crystal	space group	system	method	remark	result	experiment
rock-salt NaF	Fm-3m	-	r²SCAN	-	crystallographic density D_x 2.88 g/cm^3; signed distance to the hull of all other phases (positive above) -639 meV per atom; cohesion energy 3.93 eV atom⁻¹	density = 2.79 g/cm³ (cubic, single crystal, 298 K), cohesive energy = 3.95 eV per atom (six-coordinate structure)
TiOF	C2/m, monoclinic	-	r²SCAN	the magnetic order is undecided	magnetization M 0.00 μB/atom	-
manganese iron selenide MnFeSe2	Pccm, orthorhombic	-	r²SCAN	-	crystallographic density D_x 4.70 g/cm^3; signed distance to the hull of all other phases (positive above) 65 meV per atom; cohesion energy 3.85 eV atom⁻¹	-
NaCuVS3	Pnma	-	r²SCAN	-	formation energy -1.00 eV atom⁻¹	-
CdMnSi2O6	C2, monoclinic	-	r2SCAN+U	-	calculated smallest valence-to-conduction band separation at the same k-point 2.61 eV	-
manganese iron germanide MnFe3Ge2	Amm2, orthorhombic	-	r²SCAN	-	largest local moment 3.29 μ_B; μ_0M 1.47 T; spin polarization ratio at the Fermi energy (absolute value) 56 %; energy of the lowest non-ferromagnetic order relative to the ferromagnetic state 23 meV per magnetic atom	-
NiAlCrO4	Imma	-	r2SCAN+U	-	shear modulus of elasticity 103 GPa; tensile modulus 267 GPa	-
sodium cobalt selenide Na2CoSe2	Ibam, orthorhombic	-	r2SCAN+rVV10	-	largest local moment 2.21 μ_B; μ_0M 0.00 T; energy of the lowest non-ferromagnetic order relative to the ferromagnetic state -126 meV per magnetic atom	-
cesium indium arsenide Cs6InAs3	P21/m, monoclinic	-	HSE06	-	calculated smallest valence-to-conduction band separation at the same k-point 1.43 eV	-
Si4BiAs5	P-3m1	-	r2SCAN+rVV10	-	calculated smallest valence-to-conduction band separation at the same k-point 0.68 eV	-
intermetallic IrBe2	P4/nmm, tetragonal	-	r²SCAN	-	formation energy -0.42 eV atom⁻¹	-
BaLaDyMgSe2S3	Cmc21, orthorhombic	-	GGA-PBE	4f levels left out	calculated smallest valence-to-conduction band separation at the same k-point 1.49 eV	-
rubidium cobalt chloride Rb3CoCl5	I4/mcm, tetragonal	-	r2SCAN+U	-	calculated band-gap energy 3.52 eV	-
Sr2FeSbO6	Fm-3m, cubic	-	r2SCAN+rVV10	-	crystallographic density D_x 6.02 g/cm^3; cohesion energy 5.32 eV atom⁻¹	-
lithium copper nickel fluoride LiCuNiF6	R3, rhombohedral	-	r2SCAN+U	-	atomic volume 10.8 Å³/atom	-
CuUBr4	C2/m	-	r2SCAN+rVV10	-	largest local moment 2.78 μ_B; μ_0M 0.00 T	-
bismuth iridium sulfide Bi3IrS3	R3, rhombohedral	-	HSE06	-	calculated smallest valence-to-conduction band separation at the same k-point 0.93 eV	-
palladium thallium boride Pd6Tl2B	P4/mmm, tetragonal	-	r²SCAN	-	formation energy -0.26 eV atom⁻¹	-
PdSCl	C2/m, monoclinic	-	rev-vdW-DF2	-	formation energy -0.48 eV atom⁻¹	-
cesium tungsten molybdenum chloride CsWMoCl7	P21, monoclinic	-	r2SCAN+U+rVV10	-	atomic volume 26.2 Å³/atom	-
beryllium titanium nitride BeTiN2	Pnma, orthorhombic	-	r2SCANh	-	calculated smallest valence-to-conduction band separation at the same k-point 2.29 eV; crystallographic density D_x 3.98 g/cm^3	-
Li2MnOF3	C2/m	-	r2SCAN+U	the magnetic order is undecided	largest local moment 3.33 μ_B; μ_0M 0.65 T; energy of the lowest non-ferromagnetic order relative to the ferromagnetic state 0.0 meV per magnetic atom	-
NiRuAs	P4/nmm	-	r²SCAN	-	crystallographic density D_x 9.93 g/cm^3; cohesion energy 4.74 eV atom⁻¹; density of states at the Fermi energy 1.08 per eV per atom	-
yttrium zirconium nitride YZrN	R-3m, rhombohedral	no spin	rev-vdW-DF2	-	crystallographic density D_x 5.92 g/cm^3; density of states at the Fermi energy 0.819 per eV per atom	-